DFT results

CoNiSi2 in Pmn21, (100) face, d_slab = 4.7 Å
functional: DFT (LDA)
remark: doubtful: it includes the strain energy of another functional's geometry
surface energy σ: 2.55 J/m2

B1 zirconium nitride, (001) face, d_slab = 9.2 Å
functional: DFT-PBE
surface energy σ: 1.43 J/m2

In4P3As in Cm, (010) surface, 10.5 Å film
functional: DFT-PBEsol
surface energy σ: 0.58 J/m2

stishovite (silica), (100) face, d_slab = 16.9 Å
functional: DFT (LDA)
remark: doubtful: it includes the strain energy of another functional's geometry
surface energy σ: 1.61 J/m2
experimental value: SiO2 (phase not stated): mean surface energy = 0.287 J/m²

HfTiO4 in P2/c, (001) surface, 5.1 Å film
functional: r2SCAN+D3(BJ)-ATM
remark: doubtful: it includes the strain energy of another functional's geometry
surface energy σ: 1.47 J/m2

rutile iridium oxide, (100) face, d_slab = 11.2 Å
functional: DFT-PBE
remark: doubtful: it includes the strain energy of another functional's geometry
surface energy σ: 1.89 J/m2

Ru2GeSi in P21, (001) surface, 9.5 Å film
functional: PET-OMAD-S (machine-learned potential)
surface energy σ: 2.42 J/m2

GaAlAs2 in Cm, (010) surface, 6.0 Å film
functional: DFT-r2SCAN
surface energy σ: 0.75 J/m2

Ag2TaNbO6 in R-3, (11-20) face, d_slab = 10.9 Å
functional: DFT-PBEsol
surface energy σ: 0.78 J/m2

BaCdPF in P4/nmm, (100) face, d_slab = 13.1 Å
functional: r2SCAN+D3(BJ)
surface energy σ: 0.89 J/m2

CsCl-type ScRh, (110) face, d_slab = 13.5 Å
functional: SCAN
remark: doubtful: it includes the strain energy of another functional's geometry
surface energy σ: 1.78 J/m2

HfTiSi4 in P2/c, (001) surface, 9.0 Å film
functional: PET-OMat-S (machine-learned potential)
surface energy σ: 1.62 J/m2

YPtGa3 in I-4m2, (100) face, d_slab = 4.1 Å
functional: MACE-MPA-0 (machine-learned potential)
surface energy σ: 0.99 J/m2

GdCuAs2 in P4/nmm, (100) face, d_slab = 3.9 Å
functional: MACE-MPA-0 (machine-learned potential)
surface energy σ: 0.84 J/m2

monoclinic Ga2S3 in Cc, (010) surface, 9.8 Å film
functional: AM05
remark: doubtful: it includes the strain energy of another functional's geometry
surface energy σ: 0.44 J/m2

CoNiGeSi in P21, (100) face, d_slab = 4.5 Å
functional: DFT (LDA)
remark: doubtful: it includes the strain energy of another functional's geometry
surface energy σ: 1.75 J/m2

sodium bismuth sulfide (NaBiS2) in R-3m, (11-20) face, d_slab = 4.0 Å
functional: MACE-MPA-0+D3(BJ) (machine-learned potential)
surface energy σ: 0.51 J/m2

HgSnNP in P3m1, (11-20) face, d_slab = 7.9 Å
functional: PET-MAD-S 1.6 (machine-learned potential)
surface energy σ: 0.50 J/m2

aluminum niobate (AlNbO4) in Pbcn, (010) face, d_slab = 11.3 Å
functional: DFT-r2SCAN
surface energy σ: 1.20 J/m2

sodium thioarsenate (Na3AsS4) in I-43m, (001) face, d_slab = 7.0 Å
functional: DFT-PBEsol
surface energy σ: 0.29 J/m2

orthorhombic palladium monosilicide, (010) face, d_slab = 5.2 Å
functional: DFT-PBEsol
surface energy σ: 1.55 J/m2

tetragonal germanium disulfide in I-42d, (110) face, d_slab = 11.8 Å
functional: PBEsol+D3(BJ)
remark: doubtful: it includes the strain energy of another functional's geometry
surface energy σ: 0.79 J/m2

Sc2In in P63/mmc, (11-20) face, d_slab = 7.6 Å
functional: DFT-PBEsol
remark: doubtful: it includes the strain energy of another functional's geometry
surface energy σ: 1.28 J/m2

BeZnS2 in R3m, (11-20) face, d_slab = 3.6 Å
functional: DFT-PBEsol
surface energy σ: 0.43 J/m2

Ba2N in R-3m, (11-20) surface, 5.9 Å film
functional: DFT (LDA)
surface energy σ: 0.70 J/m2

β-strontium disilicide in I41/amd, (110) face, d_slab = 10.9 Å
functional: PBEsol+D3(BJ)
remark: doubtful: it includes the strain energy of another functional's geometry
surface energy σ: 1.14 J/m2

tetragonal barium peroxide in I4/mmm, (001) face, d_slab = 6.8 Å
functional: MACE-MPA-0 (machine-learned potential)
surface energy σ: 0.37 J/m2

TaW2Ge2Si4 in Cm, (010) face, d_slab = 4.6 Å
functional: MACE-MPA-0 (machine-learned potential)
surface energy σ: 1.54 J/m2

MoCoSi in F-43m, (110) surface, 9.8 Å film
functional: SevenNet-0 (machine-learned potential)
surface energy σ: 1.55 J/m2

Nb2GeSe in Imm2, (100) surface, 5.2 Å film
functional: PET-MAD-S 1.6 (machine-learned potential)
surface energy σ: 1.98 J/m2

Ba3Al2Si2 in Immm, (100) surface, 10.6 Å film
functional: MACE-MPA-0 (machine-learned potential)
surface energy σ: 0.65 J/m2

theta-Al2O3 in C2/m, (100) surface, 17.4 Å film
functional: DFT (LDA)
remark: doubtful: it includes the strain energy of another functional's geometry
surface energy σ: 1.19 J/m2
experimental value: Al2O3 (phase not stated): mean surface energy = 0.905 J/m² (polycrystal)